Formula  Symmetry  Case  Functional  Remark  Result
PbSnSSe  R-3m  (10-10) surface, 4.8 Å film  WC  doubtful: a label or description may not fit the structure that was computed  ionisation energy 4.83 eV
CaH2PbO2Br2  Cm  (010) surface, 7.8 Å film  DFT-r2SCAN  -  height difference between the highest and lowest nuclei in the film 8.772 Å; min. internuclear distance 0.958 Å
rhombohedral ZrScN2(10-10) surface  R-3m  9.2 Å thick  DFT (LDA)  -  work function 4.18 eV
Bi2PdLa  -  (101)-oriented film, thickness ≈ 8 Å, indices referred to the ordered cell, Pb substituted for the outermost Bi  DFT-PBEsol  -  mean NN distance 2.892 Å; thickness between the outermost atoms 8.011 Å; separation between a replacement atom and the closest atom in the rest of the thin film 2.740 Å
triclinic MnCu4Si2S7  P1  neutral V_S (site 4 of 4), 28 atoms per supercell, pure elements as reference  r2SCAN+rVV10  -  formation enthalpy 2.92 eV
tetragonal BeNaP(1 0 0) surface  P4/nmm  9.4 Å thick  DFT-r2SCAN  -  ionisation energy 3.81 eV
Sr2Ni4GeSi  P-3m1  (10-10) surface, 3.5 Å film  WC  -  theoretical energy gap 0.00 eV
In3S  R-3m  -  DFT-HSE06  -  theoretical energy gap 0.00 eV
NaCl-type indium arsenide  -  N_As, substituted fraction x = 1/16  DFT-r2SCAN  -  length of lattice vector a 5.657 Å; mean dopant–neighbour distance over the 6 closest atoms 2.561 Å; volume change per atom -1.457 %
Sr2MnS2F2  P-4m2  -  DFT-r2SCAN  -  theoretical largest energy gap near the Fermi level 2.553 eV; theoretical occupied-unoccupied gap 2.553 eV
tetragonal ordered Li2S0.5Se0.5  P4/mmm  -  DFT-HSE06  -  theoretical largest energy gap near the Fermi level 3.898 eV; theoretical occupied-unoccupied gap 3.898 eV
monoclinic AuSb2S2  P21/m  two-dimensional (2D) nanosheet, 2L  DFT (LDA)  doubtful: the k-mesh, or the interpolation on it, may be too coarse  near-Fermi-level density of states (DOS, window half-width ≈ 0.2 eV) 0.225 states/eV per atom